According to r2SCAN + a Boltzmann size-effect model, LiPd₂Sn [Fm3̄m] (averaged over orientations, single crystal with fully diffuse surfaces) (remark: not checked against measurements; its bulk resistivity comes from a calculation that missed its lab check; the phonons aren't converged; the lattice has imaginary phonons at 295 K in one or more functionals) has a thin-film resistivity at 295 K (5 nm thick) of 17.6 μΩ cm, a thin-film resistivity at 295 K (10 nm thick) of 13.5 μΩ cm, a thin-film resistivity at 295 K (20 nm thick) of 11.3 μΩ cm and a thin-film resistivity at 295 K (50 nm thick) of 9.89 μΩ cm.
According to HSE06 (partly with r2SCAN force constants) + Boltzmann transport (3- and 4-phonon and isotope scattering), 4H-SiC [P63mc] (4H polytype, averaged over directions) (remark: not checked against measurements) has a lattice thermal conductivity at 300 K (free paths limited by boundaries to 20 nm) of 33.0 W/(m K), a lattice thermal conductivity at 300 K (free paths limited by boundaries to 100 nm) of 98.1 W/(m K) and a lattice thermal conductivity at 300 K (free paths limited by boundaries to 1000 nm) of 252 W/(m K).
According to PBE0-D3(BJ), gaseous Ag(hfac)(CO) (hfac: hexafluoroacetylacetonato) has a Ag-O distance (centre to ligand) of 2.185 Å, a Ag-C distance (centre to ligand) of 1.986 Å, an intrinsic atomic orbital charge on the central Ag of 0.77 e and a Bader charge on the central Ag of 0.72 e.
According to LAK on r2SCAN geometries, a Zn atom (neighbours O at 1.91, 2.01 and 2.05 Å; H at 1.67 Å; nearest metal Zn at 2.66 Å; 1.67 Å from the defect) at an O vacancy holding one H (charge -1; as H on metal; the missing O was bonded to 2 In and 2 Zn; nearest metals In at 1.3 Å, In at 1.7 Å, In at 2.8 Å, Zn at 3.8 Å and Ga at 3.8 Å) in amorphous In-Ga-Zn oxide (In:Ga:Zn = 3:1:2) (remark: such values missed their lab check; a learned potential made the glass; metals trap two of the electrons, and in HSE06 such forms are almost never as stable as charge +1; the sign means little, as η is near 1) has a quadrupole coupling C_Q of ⁶⁷Zn of -21.8 MHz and a field-gradient asymmetry η of 0.99.
At the LAK on r2SCAN geometries level, a Zn atom (bonded to 5 O; 3.07 Å from the defect) at interstitial H (charge -1; as a hydroxyl; nearest metals Zn at 2.4 Å, Ga at 2.5 Å, Zn at 2.5 Å, Zn at 2.5 Å and Ga at 3.0 Å) in Ga-Zn-O in the amorphous phase (Ga:Zn at. ratio 1:2) (remark: such values missed their lab check; a learned potential made the glass; metals trap two of the electrons, and in HSE06 such forms are almost never as stable as charge +1) shows a quadrupole coupling C_Q of ⁶⁷Zn of 10.6 MHz.
At the r2SCAN+rVV10 level, rutile-type TiO₂ with 1 substitutional Al on the Ti sublattice and 1 interstitial H per 8-formula-unit cell (lowest arrangement found, (001) film at -2% biaxial strain, space group P1) (remark: not checked against measurements) shows a share of O in the valence band edge of 0.97, a share of Ti in the conduction band edge of 0.95 and a share of O in the conduction band edge of 0.05.
According to B3LYP-D4/C-PCM, the intermediate in the aqueous cleavage of the Si-H bond of Si(GeH3)2F-H (a cluster model of SiGe) by F⁻ (3 further explicit waters, etchant at 1 mol/L, associative path; at this point: adduct) has a Si-H distance (bond to the leaving group) of 1.485 Å.
According to rev-vdW-DF2, Ni(CH3C(O)CHC(CH2)O)(acac) adsorbed on Ni(111) (acac: acetylacetonate) has a net Bader charge on the adsorbate of -1.02 e, a work function change on adsorption (one adsorbate per 1.32 nm²) of -1.16 eV and a highest harmonic wavenumber of the adsorbate of 3060 cm-1.
According to r2SCAN + T-matrix and Boltzmann transport, carbon on the indium site in indium phosphide (InP) (charge +1, no free-carrier scattering, 1e20 defects/cm³) (remark: this method missed its lab check on dopants that give free carriers; the defect's scattering is probably a little low) has a mean phonon-defect scattering rate from the force-constant change alone (0.5 THz) of 0.025 ns⁻¹, a mean phonon-defect scattering rate from the force-constant change alone (1 THz) of 0.87 ns⁻¹, a mean phonon-defect scattering rate from the force-constant change alone (1.5 THz) of 15 ns⁻¹, a mean phonon-defect scattering rate from the force-constant change alone (2 THz) of 51 ns⁻¹ and a mean phonon-defect scattering rate from the force-constant change alone (3 THz) of 87 ns⁻¹.
According to LAK on r2SCAN geometries, an In atom (with a share of the trapped electrons; neighbours O at 2.08, 2.14 and 2.23 Å; nearest metal In at 2.83 Å; 1.76 Å from the defect) at an O vacancy (charge 0; the missing O was bonded to 3 In; nearest metals In at 1.8 Å, In at 1.9 Å, In at 2.7 Å, Zn at 3.0 Å and Zn at 3.3 Å) in In-Zn-O in the amorphous phase (In:Zn at. ratio 1:1) (remark: such values missed their lab check, which had only other elements; a learned potential made the glass; the sign means little, as η is near 1) has a quadrupole coupling C_Q of ¹¹⁵In of -280 MHz and a field-gradient asymmetry η of 0.94.
According to r²SCAN, nitrogen on the selenium site next to a vacancy on the selenium sublattice in 2H-tungsten diselenide (2H polytype, at the measured lattice, charge -1, atom: N with 3 W at 1.99 to 2.05 Å, part of the defect) (remark: the ground state's spin is unsure) has a Bader charge of N (ground state) of -1.25 e.
According to HSE06 ΔSCF on r2SCAN+rVV10 geometries, a Hf atom (in C6H18HfN3; bonded to 3 N, and to O of the surface) of the adsorbed product of the step O-H* + Hf(NMe2)4 → O-Hf(NMe2)3* + HNMe2 on β-Si3N4(0001) with 6.0 OH and 6.0 NH per nm² (coverage 0.67 per nm²) (remark: its lab check passed, but had no case like this; the surface is metastable, as it has a lower form; its calibration, in a metal, may not carry over; the product may have lower forms; less sure for a transition metal in a compound) has a core-level Hf 4f7/2 binding energy (from the vacuum level of the adsorbate-free surface, calibrated to one measured line) of 20.79 eV.